DFT results

When NbAlCo intermetallic [#194] (constrained to the NbRuCo lattice) is calculated with DFT-r2SCAN, the elastic stiffness coefficient c33 is 339.2 GPa, the elastic stiffness coefficient c44 is 85.58 GPa, the largest local magnetic moment (spin contribution) is 0.000 μB, the Poisson's ratio (Voigt–Reuss–Hill average) is 0.337, the longitudinal sound velocity vl (polycrystalline) is 6.700 km s⁻¹ and the aggregate shear-wave velocity VS is 3.321 km s⁻¹.
We ran DFT-PBEsol on iron cobalt germanide (Fe2CoGe) [#123] and found that its elastic stiffness coefficient c33 is 313.3 GPa, its elastic stiffness coefficient c44 is 79.79 GPa, its largest local magnetic moment (spin contribution) is 2.213 μB, its MAE (positive for easy axis) is 0.039 meV atom⁻¹, its uniaxial magnetocrystalline anisotropy constant Ku (positive for easy axis) is 0.559 MJ/m³ and its local orbital moment on the most magnetic species is 0.052 μB.
When B2PSb [#122] is calculated with DFT-r2SCAN, the elastic stiffness coefficient c33 is 262.0 GPa, the elastic stiffness coefficient c44 is 149.3 GPa, the Poisson's ratio (Voigt–Reuss–Hill average) is 0.142, the empirical-model Hv is 19.12 GPa, the longitudinal sound velocity vl (polycrystalline) is 7.798 km s⁻¹ and the aggregate shear-wave velocity VS is 5.037 km s⁻¹.
When Co4ZnIn3 intermetallic [#123] is calculated with DFT-PBEsol, the elastic stiffness coefficient c33 is 214.1 GPa, the elastic stiffness coefficient c44 is 99.58 GPa, the Poisson's ratio (Voigt–Reuss–Hill average) is 0.313, the longitudinal sound velocity vl (polycrystalline) is 5.092 km s⁻¹, the aggregate shear-wave velocity VS is 2.659 km s⁻¹ and the elastic Debye temperature θD is 370.2 K.
We ran DFT-PBEsol on Hf4CN [#109] and found that its elastic stiffness coefficient c33 is 392.8 GPa, its elastic stiffness coefficient c44 is 125.2 GPa, its Poisson's ratio (Voigt–Reuss–Hill average) is 0.271, its longitudinal sound velocity vl (polycrystalline) is 5.059 km s⁻¹, its aggregate shear-wave velocity VS is 2.835 km s⁻¹ and its elastic Debye temperature θD is 376.6 K.
We ran DFT-PBEsol on sodium cadmium iodide (NaCdI3) [#148] and found that its elastic stiffness coefficient c33 is 25.94 GPa, its elastic stiffness coefficient c44 is 6.53 GPa, its Poisson's ratio (Voigt–Reuss–Hill average) is 0.355, its longitudinal sound velocity vl (polycrystalline) is 2.398 km s⁻¹, its aggregate shear-wave velocity VS is 1.138 km s⁻¹ and its elastic Debye temperature θD is 115.8 K.
We ran DFT-r2SCAN on Rh3Zn2In [P4/mmm] and found that its elastic stiffness coefficient c33 is 273.0 GPa, its elastic stiffness coefficient c44 is 103.0 GPa, its Poisson's ratio (Voigt–Reuss–Hill average) is 0.306, its longitudinal sound velocity vl (polycrystalline) is 5.272 km s⁻¹, its aggregate shear-wave velocity VS is 2.788 km s⁻¹ and its elastic Debye temperature θD is 381.9 K.
When magnesium copper bismuth antimonide (Mg2Cu2BiSb) [#115] is calculated with DFT-PBEsol, the elastic stiffness coefficient c33 is 108.2 GPa, the elastic stiffness coefficient c44 is 41.89 GPa, the Poisson's ratio (Voigt–Reuss–Hill average) is 0.284, the longitudinal sound velocity vl (polycrystalline) is 4.101 km s⁻¹, the aggregate shear-wave velocity VS is 2.254 km s⁻¹ and the elastic Debye temperature θD is 274.0 K.
When GaCdPSe [#160] is calculated with DFT-PBEsol, the elastic stiffness coefficient c33 is 136.6 GPa, the elastic stiffness coefficient c44 is 25.27 GPa, the Poisson's ratio (Voigt–Reuss–Hill average) is 0.301, the longitudinal sound velocity vl (polycrystalline) is 4.520 km s⁻¹, the aggregate shear-wave velocity VS is 2.411 km s⁻¹ and the elastic Debye temperature θD is 279.3 K.
We ran DFT-PBEsol on yttrium ruthenium platinum silicide (Y2RuPt3Si4) [#115] and found that its elastic stiffness coefficient c33 is 261.8 GPa, its elastic stiffness coefficient c44 is 76.39 GPa, its Poisson's ratio (Voigt–Reuss–Hill average) is 0.313, its longitudinal sound velocity vl (polycrystalline) is 5.330 km s⁻¹, its aggregate shear-wave velocity VS is 2.780 km s⁻¹ and its elastic Debye temperature θD is 362.9 K.
When MgSn2Bi2 intermetallic [#166] is calculated with DFT-PBEsol, the elastic stiffness coefficient c33 is 51.82 GPa, the elastic stiffness coefficient c44 is 27.56 GPa, the Poisson's ratio (Voigt–Reuss–Hill average) is 0.308, the longitudinal sound velocity vl (polycrystalline) is 2.993 km s⁻¹, the aggregate shear-wave velocity VS is 1.576 km s⁻¹ and the elastic Debye temperature θD is 170.2 K.
When Ba2CN2H2 [P-3m1] is calculated with B1WC, the elastic stiffness coefficient c33 is 72.42 GPa, the elastic stiffness coefficient c44 is 5.43 GPa, the Poisson's ratio (Voigt–Reuss–Hill average) is 0.374, the longitudinal sound velocity vl (polycrystalline) is 3.913 km s⁻¹, the aggregate shear-wave velocity VS is 1.753 km s⁻¹ and the elastic Debye temperature θD is 217.3 K.
When SrEu4Ag5 intermetallic [#123] (constrained to the SrCa4Ag5 lattice) is calculated with DFT-PBEsol, the elastic stiffness coefficient c33 is 65.90 GPa, the elastic stiffness coefficient c44 is 27.19 GPa, the largest local magnetic moment (spin contribution) is 6.848 μB, the Poisson's ratio (Voigt–Reuss–Hill average) is 0.324, the longitudinal sound velocity vl (polycrystalline) is 3.070 km s⁻¹ and the aggregate shear-wave velocity VS is 1.566 km s⁻¹.
We ran DFT-r2SCAN on zeta-phase Ta4C3 and found that its elastic stiffness coefficient c33 is 550.9 GPa, its elastic stiffness coefficient c44 is 172.7 GPa, its Poisson's ratio (Voigt–Reuss–Hill average) is 0.245, its longitudinal sound velocity vl (polycrystalline) is 6.116 km s⁻¹, its aggregate shear-wave velocity VS is 3.556 km s⁻¹ and its elastic Debye temperature θD is 509.2 K.
When SrCaPBr [#160] is calculated with DFT-PBEsol, the elastic stiffness coefficient c33 is 51.62 GPa, the elastic stiffness coefficient c44 is 19.15 GPa, the Poisson's ratio (Voigt–Reuss–Hill average) is 0.250, the longitudinal sound velocity vl (polycrystalline) is 4.271 km s⁻¹, the aggregate shear-wave velocity VS is 2.465 km s⁻¹ and the elastic Debye temperature θD is 266.6 K.
We ran DFT-PBEsol on hafnium oxide (HfO) [#189] and found that its elastic stiffness coefficient c33 is 394.8 GPa, its elastic stiffness coefficient c44 is 147.1 GPa, its Poisson's ratio (Voigt–Reuss–Hill average) is 0.251, its longitudinal sound velocity vl (polycrystalline) is 5.550 km s⁻¹, its aggregate shear-wave velocity VS is 3.200 km s⁻¹ and its elastic Debye temperature θD is 458.8 K.
We ran DFT-PBEsol on Cs2SCl2Br4 [#139] and found that its elastic stiffness coefficient c33 is 19.85 GPa, its elastic stiffness coefficient c44 is 8.11 GPa, its Poisson's ratio (Voigt–Reuss–Hill average) is 0.261, its longitudinal sound velocity vl (polycrystalline) is 2.276 km s⁻¹, its aggregate shear-wave velocity VS is 1.294 km s⁻¹ and its elastic Debye temperature θD is 135.3 K.
We ran DFT-PBEsol on Ga3N2As [#119] and found that its elastic stiffness coefficient c33 is 159.0 GPa, its elastic stiffness coefficient c44 is 77.62 GPa, its Poisson's ratio (Voigt–Reuss–Hill average) is 0.305, its empirical-model Hv is 8.631 GPa, its longitudinal sound velocity vl (polycrystalline) is 5.853 km s⁻¹ and its aggregate shear-wave velocity VS is 3.101 km s⁻¹.
We ran DFT-PBEsol on Ta2MoCrN4 [P-6m2] and found that its elastic stiffness coefficient c33 is 802.5 GPa, its elastic stiffness coefficient c44 is 216.6 GPa, its Poisson's ratio (Voigt–Reuss–Hill average) is 0.242, its longitudinal sound velocity vl (polycrystalline) is 7.359 km s⁻¹, its aggregate shear-wave velocity VS is 4.294 km s⁻¹ and its elastic Debye temperature θD is 663.9 K.
We ran DFT-r2SCAN on silver yttrium telluride (AgYTe2) [#122] and found that its elastic stiffness coefficient c33 is 45.93 GPa, its elastic stiffness coefficient c44 is 7.29 GPa, its Poisson's ratio (Voigt–Reuss–Hill average) is 0.429, its longitudinal sound velocity vl (polycrystalline) is 2.977 km s⁻¹, its aggregate shear-wave velocity VS is 1.047 km s⁻¹ and its elastic Debye temperature θD is 106.2 K.
We ran DFT-PBEsol on lanthanum copper tin sulfide (La3CuSnS7) [#173] and found that its elastic stiffness coefficient c33 is 83.30 GPa, its elastic stiffness coefficient c44 is 33.48 GPa, its Poisson's ratio (Voigt–Reuss–Hill average) is 0.283, its longitudinal sound velocity vl (polycrystalline) is 4.558 km s⁻¹, its aggregate shear-wave velocity VS is 2.508 km s⁻¹ and its elastic Debye temperature θD is 294.6 K.
We ran DFT-HSE06 on MgCdSe2 [P-4m2] and found that its elastic stiffness coefficient c33 is 61.06 GPa, its elastic stiffness coefficient c44 is 24.70 GPa, its Poisson's ratio (Voigt–Reuss–Hill average) is 0.348, its longitudinal sound velocity vl (polycrystalline) is 4.051 km s⁻¹, its aggregate shear-wave velocity VS is 1.956 km s⁻¹ and its elastic Debye temperature θD is 216.6 K.
We ran DFT-PBEsol on magnesium cadmium telluride (Mg2Cd3Te5) [#119] and found that its elastic stiffness coefficient c33 is 48.57 GPa, its elastic stiffness coefficient c44 is 17.91 GPa, its Poisson's ratio (Voigt–Reuss–Hill average) is 0.350, its longitudinal sound velocity vl (polycrystalline) is 3.349 km s⁻¹, its aggregate shear-wave velocity VS is 1.607 km s⁻¹ and its elastic Debye temperature θD is 166.3 K.
We ran r²SCAN+D3(BJ) on NiSe2 [P63mc] and found that its elastic stiffness coefficient c33 is 57.92 GPa, its elastic stiffness coefficient c44 is 7.76 GPa and its Poisson's ratio (Voigt–Reuss–Hill average) is 0.333.
We ran rev-vdW-DF2 on GeBr2 [#164] and found that its elastic stiffness coefficient c33 is 23.20 GPa, its elastic stiffness coefficient c44 is 6.92 GPa and its Poisson's ratio (Voigt–Reuss–Hill average) is 0.274.
We ran DFT-r2SCAN on lanthanum niobium oxide (LaNbO4) [#141] and found that its elastic stiffness coefficient c33 is 252.5 GPa, its elastic stiffness coefficient c44 is 32.06 GPa, its Poisson's ratio (Voigt–Reuss–Hill average) is 0.361, its longitudinal sound velocity vl (polycrystalline) is 5.792 km s⁻¹, its aggregate shear-wave velocity VS is 2.699 km s⁻¹ and its elastic Debye temperature θD is 355.6 K.
When CaBaAsBr [#166] is calculated with DFT-r2SCAN, the elastic stiffness coefficient c33 is 29.15 GPa, the elastic stiffness coefficient c44 is 22.62 GPa, the Poisson's ratio (Voigt–Reuss–Hill average) is 0.300, the longitudinal sound velocity vl (polycrystalline) is 3.483 km s⁻¹, the aggregate shear-wave velocity VS is 1.861 km s⁻¹ and the elastic Debye temperature θD is 189.1 K.
We ran DFT-r2SCAN on Nb5Co2 intermetallic [#139] and found that its elastic stiffness coefficient c33 is 276.1 GPa, its elastic stiffness coefficient c44 is 18.16 GPa, its Poisson's ratio (Voigt–Reuss–Hill average) is 0.418, its longitudinal sound velocity vl (polycrystalline) is 5.161 km s⁻¹, its aggregate shear-wave velocity VS is 1.936 km s⁻¹ and its elastic Debye temperature θD is 260.7 K.
When Ti4NbMoNi2 intermetallic [#123] is calculated with DFT-PBEsol, the elastic stiffness coefficient c33 is 254.1 GPa, the elastic stiffness coefficient c44 is 54.65 GPa, the Poisson's ratio (Voigt–Reuss–Hill average) is 0.352, the longitudinal sound velocity vl (polycrystalline) is 5.774 km s⁻¹, the aggregate shear-wave velocity VS is 2.756 km s⁻¹ and the elastic Debye temperature θD is 378.1 K.
When iron gallium germanide (FeGa6Ge2) [#189] (constrained to the FeAl6Ge2 lattice) is calculated with DFT-PBEsol, the elastic stiffness coefficient c33 is 143.1 GPa, the elastic stiffness coefficient c44 is 40.09 GPa, the Poisson's ratio (Voigt–Reuss–Hill average) is 0.337, the longitudinal sound velocity vl (polycrystalline) is 4.527 km s⁻¹, the aggregate shear-wave velocity VS is 2.244 km s⁻¹ and the elastic Debye temperature θD is 299.3 K.
When Ga3PAs2 [#119] is calculated with DFT-r2SCAN, the elastic stiffness coefficient c33 is 123.0 GPa, the elastic stiffness coefficient c44 is 64.75 GPa, the Poisson's ratio (Voigt–Reuss–Hill average) is 0.224, the empirical-model Hv is 7.720 GPa, the longitudinal sound velocity vl (polycrystalline) is 5.399 km s⁻¹ and the aggregate shear-wave velocity VS is 3.219 km s⁻¹.
When Ca4AsSe2Cl [#139] is calculated with DFT-PBEsol, the elastic stiffness coefficient c33 is 83.73 GPa, the elastic stiffness coefficient c44 is 23.90 GPa, the Poisson's ratio (Voigt–Reuss–Hill average) is 0.228, the longitudinal sound velocity vl (polycrystalline) is 4.978 km s⁻¹, the aggregate shear-wave velocity VS is 2.957 km s⁻¹ and the elastic Debye temperature θD is 332.1 K.